Calculations on ordered MgSe0.5Te0.5 (space group I-42d) with PBEsol yield a highest zone-center phonon frequency of the computed cell of 299.8 1/cm.